Simulation summary

* ReGa₃₁Sb₈As₂₄ (R3m, no. 160): r2SCAN mean atomic volume 24 Å³/atom
* Y₄Bi₈Ta₃PO₂₈ (P2/m, no. 10): r²SCANh mean atomic volume 14 Å³/atom